ScHfAu₂ in Fm3̄m by DFT (r2SCAN) → ΔH_f -0.63 eV/atom